Fe3Cu5 (space group P2/m), at 4 GPa by EAM (force field) -> volume 11.6 Å³ per atom
Ag6Co2Ti3Zr5 (space group I4mm), pressurized to 2.5 GPa by r2SCAN -> net magnetic moment 0.31 μB per atom
Al2Se3S2 (space group Cm) by PBEsol+D3 -> mean electron effective mass 0.57 electron masses
Au5PtPdFe (space group Pmm2) by EAM (force field) (remark: not the ground state) -> shear modulus (Hill average) 41.90 GPa, Young's modulus (Hill average) 116.8 GPa, Poisson's ratio (Hill average) 0.393, longitudinal speed of sound in a polycrystal 3.660 km/s, transverse speed of sound in a polycrystal 1.535 km/s, elastic Debye temperature 206.6 K